DFT results

* Re diffusion along the Σ3 (112)[1-10] symmetric tilt grain boundary in bcc W: DFT (PBEsol) (remark: the same calculation in r2SCAN missed its lab check) energy of the substitutional Re above the most stable state of Re there 0.00 eV, energy of the pair of substitutional Re and a vacancy on W sites above the most stable state of Re there 2.99 eV
* zirconia [Pca21, orthorhombic], niobium on the zirconium site: DFT (r2SCAN) (remark: the spin is unsure) unpaired electrons (charge -4) 1, unpaired electrons (charge -5) 0.0
* HfO2 (amorphous, 6.7 surface OH per nm²), O atom (in C4H10AlO; bonded to C and Al, and to Hf of the surface) of the adsorbed product of the step O-H* + AlMe2(OiPr) → O-AlMe(OiPr)* + CH4, at a coverage of 0.84/nm²: r²SCAN ΔSCF on r²SCAN+rVV10 geometries (remark: not checked against measurements; one small patch, and a learned potential made the glass; the product may have lower forms) core-level O 1s binding-energy shift (relative to O bonded to C and Al in gaseous AlMe2(OiPr)) -0.51 eV, initial-state part of the O 1s shift (relative to O bonded to C and Al in gaseous AlMe2(OiPr)) 0.72 eV, final-state (screening) part of the O 1s shift (relative to O bonded to C and Al in gaseous AlMe2(OiPr)) -1.23 eV
* α-cristobalite SiO2(101) with 4.9 F per nm², further modified by adding HF (3.7 per nm²), recoil ejection of SiF2(OH) from the surface, single trajectory, recoil energy 13.49 eV, whole SiF2(OH) group kicked along the outward surface normal, 1 Si–O bond to the surface, group's Si atom 1.03 Å below the topmost atom, 1.63 nm² cell, 0 K: r²SCAN molecular dynamics gain in potential energy (at 124.43 fs) 10.88 eV